Calculated properties

Q: What does optB88-vdW//rev-vdW-DF2 give for CH3CH2CHCH2/Rh(111) (remark: the same calculation in rev-vdW-DF2 missed its lab check on binding energies)?
A: The harmonic free energy of adsorption at 10 Pa (200 °C) is -0.03 eV, the harmonic free energy of adsorption at 10 Pa (300 °C) is 0.24 eV and the harmonic free energy of adsorption at 10 Pa (400 °C) is 0.50 eV.

Task: estimate the r²SCAN+rVV10//rev-vdW-DF2 result for SiHF3 on the Ni/Si-terminated NiSi(010) surface (b < a < c setting) (remark: the same calculation in rev-vdW-DF2 missed its lab check on binding energies; some starts fell apart, so it may be short-lived).
Answer: harmonic free energy of adsorption at 10 Pa (200 °C) 0.58 eV, harmonic free energy of adsorption at 10 Pa (300 °C) 0.82 eV and harmonic free energy of adsorption at 10 Pa (400 °C) 1.05 eV

Q: What does r²SCAN+rVV10//rev-vdW-DF2 give for Al(CH3CH(CH2)CH3)3 on Al-terminated RuAl(100) (remark: the same calculation in rev-vdW-DF2 missed its lab check on binding energies)?
A: The harmonic free energy of adsorption at 10 Pa (200 °C) is -0.14 eV, the harmonic free energy of adsorption at 10 Pa (300 °C) is 0.17 eV and the harmonic free energy of adsorption at 10 Pa (400 °C) is 0.48 eV.

Q: What does RPBE//rev-vdW-DF2 give for CH2CCCCH2 adsorbed on CsCl-type RuSi(110) with Ru/Si termination (remark: the same calculation in rev-vdW-DF2 missed its lab check on binding energies)?
A: The harmonic free energy of adsorption at 10 Pa (200 °C) is 0.59 eV, the harmonic free energy of adsorption at 10 Pa (300 °C) is 0.90 eV and the harmonic free energy of adsorption at 10 Pa (400 °C) is 1.20 eV.

Task: estimate the rev-vdW-DF2 result for the C2H2 adsorbate on the Al/Co-terminated CoAl(110) facet (remark: this method missed its lab check on binding energies).
Answer: harmonic free energy of adsorption at 10 Pa (200 °C) -1.80 eV, harmonic free energy of adsorption at 10 Pa (300 °C) -1.54 eV and harmonic free energy of adsorption at 10 Pa (400 °C) -1.28 eV

Q: What does r²SCAN+rVV10//rev-vdW-DF2 give for cyclo[C(CH2CH3)CH2CH2CH2CH]* on Si-terminated CoSi2(111) (remark: the same calculation in rev-vdW-DF2 missed its lab check on binding energies)?
A: The harmonic free energy of adsorption at 10 Pa (200 °C) is 0.51 eV, the harmonic free energy of adsorption at 10 Pa (300 °C) is 0.77 eV and the harmonic free energy of adsorption at 10 Pa (400 °C) is 1.02 eV.

Q: What does rev-vdW-DF2 give for (CH3)3CNH2 adspecies on the Si termination of tetragonal MoSi2(112) (remark: this method missed its lab check on binding energies)?
A: The harmonic free energy of adsorption at 10 Pa (200 °C) is -0.03 eV, the harmonic free energy of adsorption at 10 Pa (300 °C) is 0.24 eV and the harmonic free energy of adsorption at 10 Pa (400 °C) is 0.49 eV.

Task: estimate the r²SCAN+rVV10//rev-vdW-DF2 result for Ru(acac)2(CO)2 adsorbed on Ru(0001) (acac: acetylacetonate) (remark: the same calculation in rev-vdW-DF2 missed its lab check on binding energies).
Answer: harmonic free energy of adsorption at 10 Pa (200 °C) -2.10 eV, harmonic free energy of adsorption at 10 Pa (300 °C) -1.74 eV and harmonic free energy of adsorption at 10 Pa (400 °C) -1.39 eV

Task: estimate the r²SCAN+rVV10//rev-vdW-DF2 result for H2O adsorbed on Al/Ir-terminated IrAl(110) (remark: the same calculation in rev-vdW-DF2 missed its lab check on binding energies).
Answer: harmonic free energy of adsorption at 10 Pa (200 °C) 0.41 eV, harmonic free energy of adsorption at 10 Pa (300 °C) 0.62 eV and harmonic free energy of adsorption at 10 Pa (400 °C) 0.84 eV

Q: What does optB88-vdW//rev-vdW-DF2 give for Si(CH3)3(N(C(CH3)(NCH(CH3)2))(CH(CH3)2)) adsorbed on Cu(111) (remark: the same calculation in rev-vdW-DF2 missed its lab check on binding energies)?
A: The harmonic free energy of adsorption at 10 Pa (200 °C) is 0.25 eV, the harmonic free energy of adsorption at 10 Pa (300 °C) is 0.53 eV and the harmonic free energy of adsorption at 10 Pa (400 °C) is 0.81 eV.

Q: What does RPBE//rev-vdW-DF2 give for HI adsorbed on Al/Rh-terminated RhAl(110) (remark: the same calculation in rev-vdW-DF2 missed its lab check on binding energies; some starts fell apart, so it may be short-lived)?
A: The harmonic free energy of adsorption at 10 Pa (200 °C) is 0.93 eV, the harmonic free energy of adsorption at 10 Pa (300 °C) is 1.15 eV and the harmonic free energy of adsorption at 10 Pa (400 °C) is 1.36 eV.

Task: estimate the optB88-vdW//rev-vdW-DF2 result for SiI3CH3 on Si-terminated TiSi(210) (b < c < a setting) (remark: the same calculation in rev-vdW-DF2 missed its lab check on binding energies; an adsorbate has partly split; some starts fell apart, so it may be short-lived).
Answer: harmonic free energy of adsorption at 10 Pa (200 °C) -0.68 eV, harmonic free energy of adsorption at 10 Pa (300 °C) -0.41 eV and harmonic free energy of adsorption at 10 Pa (400 °C) -0.15 eV

Task: estimate the optB88-vdW//rev-vdW-DF2 result for CH3F adspecies on the Al termination of Al3Ta(110) (remark: the same calculation in rev-vdW-DF2 missed its lab check on binding energies).
Answer: harmonic free energy of adsorption at 10 Pa (200 °C) 0.72 eV, harmonic free energy of adsorption at 10 Pa (300 °C) 0.92 eV and harmonic free energy of adsorption at 10 Pa (400 °C) 1.12 eV

Task: estimate the optB88-vdW//rev-vdW-DF2 result for C2H6/Mo(321) (remark: the same calculation in rev-vdW-DF2 missed its lab check on binding energies).
Answer: harmonic free energy of adsorption at 10 Pa (200 °C) 0.62 eV, harmonic free energy of adsorption at 10 Pa (300 °C) 0.82 eV and harmonic free energy of adsorption at 10 Pa (400 °C) 1.03 eV

Q: What does rev-vdW-DF2 give for Si2H6 adspecies on the Si termination of Mo3Si(110) (remark: this method missed its lab check on binding energies; an adsorbate has partly split)?
A: The harmonic free energy of adsorption at 10 Pa (200 °C) is -0.39 eV, the harmonic free energy of adsorption at 10 Pa (300 °C) is -0.11 eV and the harmonic free energy of adsorption at 10 Pa (400 °C) is 0.16 eV.

Task: estimate the r²SCAN+rVV10//rev-vdW-DF2 result for CHCCHO/Co(0001) (remark: the same calculation in rev-vdW-DF2 missed its lab check on binding energies).
Answer: harmonic free energy of adsorption at 10 Pa (200 °C) -2.30 eV, harmonic free energy of adsorption at 10 Pa (300 °C) -2.00 eV and harmonic free energy of adsorption at 10 Pa (400 °C) -1.70 eV

Task: estimate the RPBE//rev-vdW-DF2 result for atomic Cl adsorbed on Si-terminated C49-TiSi2(021) (axes a < c < b) (remark: the same calculation in rev-vdW-DF2 missed its lab check on binding energies).
Answer: harmonic free energy of adsorption at 10 Pa (200 °C) -2.22 eV, harmonic free energy of adsorption at 10 Pa (300 °C) -2.01 eV and harmonic free energy of adsorption at 10 Pa (400 °C) -1.80 eV

Task: estimate the r²SCAN+rVV10//rev-vdW-DF2 result for chd adsorbed on Mo/N-terminated β-Mo2N(001) (chd: 1,3-cyclohexadiene) (remark: the same calculation in rev-vdW-DF2 missed its lab check on binding energies).
Answer: harmonic free energy of adsorption at 10 Pa (200 °C) -1.65 eV, harmonic free energy of adsorption at 10 Pa (300 °C) -1.36 eV and harmonic free energy of adsorption at 10 Pa (400 °C) -1.07 eV

Task: estimate the optB88-vdW//rev-vdW-DF2 result for Hhfac adsorbed on Al-terminated θ-CuAl2(001) (Hhfac: hexafluoroacetylacetone (enol)) (remark: the same calculation in rev-vdW-DF2 missed its lab check on binding energies).
Answer: harmonic free energy of adsorption at 10 Pa (200 °C) -1.79 eV, harmonic free energy of adsorption at 10 Pa (300 °C) -1.48 eV and harmonic free energy of adsorption at 10 Pa (400 °C) -1.17 eV

Q: What does rev-vdW-DF2 give for Al(N(CH3)2)2(CH3) adsorbed on Al-terminated γ-TiAl(110) (remark: this method missed its lab check on binding energies)?
A: The harmonic free energy of adsorption at 10 Pa (200 °C) is -0.99 eV, the harmonic free energy of adsorption at 10 Pa (300 °C) is -0.65 eV and the harmonic free energy of adsorption at 10 Pa (400 °C) is -0.32 eV.

Task: estimate the r²SCAN+rVV10//rev-vdW-DF2 result for BHF2 adsorbed on W(110) (remark: the same calculation in rev-vdW-DF2 missed its lab check on binding energies).
Answer: harmonic free energy of adsorption at 10 Pa (200 °C) -0.33 eV, harmonic free energy of adsorption at 10 Pa (300 °C) -0.08 eV and harmonic free energy of adsorption at 10 Pa (400 °C) 0.18 eV

Task: estimate the r²SCAN+rVV10//rev-vdW-DF2 result for SiBrCl3 adsorbed on Si-terminated Mo5Si3(110) (remark: the same calculation in rev-vdW-DF2 missed its lab check on binding energies).
Answer: harmonic free energy of adsorption at 10 Pa (200 °C) 0.79 eV, harmonic free energy of adsorption at 10 Pa (300 °C) 1.04 eV and harmonic free energy of adsorption at 10 Pa (400 °C) 1.28 eV

Task: estimate the optB88-vdW//rev-vdW-DF2 result for Ir(CH2CHCHCH2)Cp adsorbed on Ir(111) (remark: the same calculation in rev-vdW-DF2 missed its lab check on binding energies).
Answer: harmonic free energy of adsorption at 10 Pa (200 °C) 0.30 eV, harmonic free energy of adsorption at 10 Pa (300 °C) 0.59 eV and harmonic free energy of adsorption at 10 Pa (400 °C) 0.87 eV

Task: estimate the r²SCAN+rVV10//rev-vdW-DF2 result for SiH3OCH3 adsorbed on Si-terminated NbSi2(10-12) (remark: the same calculation in rev-vdW-DF2 missed its lab check on binding energies; some starts fell apart, so it may be short-lived).
Answer: harmonic free energy of adsorption at 10 Pa (200 °C) 0.09 eV, harmonic free energy of adsorption at 10 Pa (300 °C) 0.38 eV and harmonic free energy of adsorption at 10 Pa (400 °C) 0.66 eV